Calculated properties

HSE06 at r2SCAN's lattice gives Te(Si)–O(i) in Si (charge +1, Cs symmetry, local vibrational mode: the highest of 2, an asymmetric Si-O-Si stretch) a harmonic wavenumber for a supercell of 64 lattice sites with single-k-point sampling of 1141 1/cm.
DFT (r2SCAN) gives Al(Ga)–H(i) in GaN (charge +1, Cs symmetry, local vibrational mode: the 6th highest of 6, in a phonon gap) (remark: its lab check passed, but had no case like this) a harmonic wavenumber of 391 1/cm.
PBEsol at r2SCAN's lattice gives Si(C)–H(i) in 4H-SiC (4H polytype, charge +1, Cs symmetry, local vibrational mode: the 3rd highest of 3, mostly of atoms other than the defect's H, in a phonon gap) (remark: its lab check passed, but had no case like this) a harmonic wavenumber of 663 1/cm.
r2SCAN+rVV10 predicts that a loss peak (mostly the O-H stretch of OH bonded to Si) in the infrared difference spectrum (after less before, reacting groups only, field normal to the surface, 20 cm-1 line width) of the step O-H* + O-MoCl4* → (O)2MoCl3* + HCl (earlier: MoCl5 binds at O-H and loses Cl as HCl) on amorphous SiO2 with 4.1 OH/nm² (cell area 1.5 nm²) (remark: such values missed their lab check in r2SCAN+rVV10; one small patch, and a learned potential made the glass; the product may have lower forms) has a harmonic wavenumber of 3807 1/cm.
HSE06 at r2SCAN's lattice predicts that C on N's site next to interstitial O in beta-Si3N4 (space group P63/m) (charge +1, Cs symmetry, local vibrational mode: the 2nd highest of 2, in a phonon gap) (remark: its lab check passed, but had no case like this) has a harmonic wavenumber of 811 1/cm.
DFT (PBEsol) gives the band of the B-F stretch of F bonded to B (one mode per cell) at the reacting site before the step F* + BF2* → BF3 (earlier: BF3 dissociates at its bond to F) on bare Ru(0001) (1.0 nm² cell) (remark: such values missed their lab check in r2SCAN+rVV10) a harmonic wavenumber of 1218 1/cm.
DFT (PBEsol) gives S(Ge)–O(i) in Ge (at the measured lattice, charge 0, C1 symmetry, local vibrational mode: the highest of 4, an asymmetric Ge-O-Ge stretch) a harmonic wavenumber for a supercell of 64 lattice sites with single-k-point sampling of 787 1/cm.
rev-vdW-DF2 predicts that the band of the bend of OH bonded to two Al and Mo (the 2nd highest in wavenumber of 4 such; one mode per cell) at the reacting site after the step O-H* + MoOCl4 → O-MoOCl3* + HCl on hydroxylated α-Al2O3(0001), with 15.3 bridging OH per nm² (1.4 nm² cell) (remark: such values missed their lab check in r2SCAN+rVV10; the product may have lower forms) has a harmonic wavenumber of 1050 1/cm.
RPBE at r2SCAN's lattice gives H(i)–H(i) in hexagonal La2O3 (space group P-3m1) (charge +2, at a 4-fold site of O, C1 but nearly Cs symmetry, local vibrational mode: the 2nd highest of 6, shared by the defect's H and H) a harmonic wavenumber of 3026 1/cm.
RPBE at r2SCAN's lattice gives C(O)–Sn(Ga) in β-Ga2O3 (charge -1, at a 4-fold site of O and a 6-fold site of Ga, C1 symmetry, local vibrational mode: the only one, mainly a stretch of Ga-C) (remark: its lab check passed, but had no case like this) a harmonic wavenumber of 917 1/cm.
RPBE at r2SCAN's lattice predicts that Ba(Hf)–N(O) in monoclinic HfO2 (space group P21/c) (charge +3, at a 3-fold site of O, C1 symmetry, local vibrational mode: the 2nd highest of 2, mainly a stretch of O-N) (remark: its lab check passed, but had no case like this) has a harmonic wavenumber of 1113 1/cm.
RPBE at r2SCAN's lattice predicts that Vac(N)–H(i) in sinoite (Si2N2O) (charge -2, C1 symmetry, local vibrational mode: the only one, mainly a stretch of Si-H) has a harmonic wavenumber of 1801 1/cm.
DFT (r2SCAN) gives P on Ge's site next to interstitial H in zinc-blende SiGe (space group F-43m) (an ordered alloy, charge 0, C3v symmetry, local vibrational mode: the highest of 4, mainly a stretch of Si-H) a harmonic wavenumber of 1855 1/cm, a harmonic wavenumber for a supercell of 64 lattice sites with single-k-point sampling of 1843 1/cm, a harmonic frequency with the defect's H replaced by D of 1329 1/cm and a harmonic frequency with one ²⁸Si atom 1.54 Å from the defect's H replaced by ³⁰Si of 1853 1/cm.
ωB97X-D3(BJ) gives gaseous WSCl2⁻ (doublet, anion of: dichlorosulfidotungsten) (remark: a ground state's spin is unsure) a mode 1 harmonic frequency (6 modes sorted low to high) of 89 1/cm, a mode 2 harmonic frequency (6 modes sorted low to high) of 95 1/cm, a mode 3 harmonic frequency (6 modes sorted low to high) of 107 1/cm, a mode 4 harmonic frequency (6 modes sorted low to high) of 355 1/cm, a mode 5 harmonic frequency (6 modes sorted low to high) of 361 1/cm and a mode 6 harmonic frequency (6 modes sorted low to high) of 551 1/cm.
rev-vdW-DF2 gives the band of the Al-N stretch of NH2 bonded to Al (mixed with the motion of the slab's own bonds; 2 modes per cell) at the reacting site before the step N-H* + SiMe3(NMe2) → N-SiMe3* + HNMe2 on AlN(10-10), with one NH2 on each top Al and one H on each top N (0.9 nm² cell) an intensity-weighted mean harmonic frequency of 707 1/cm.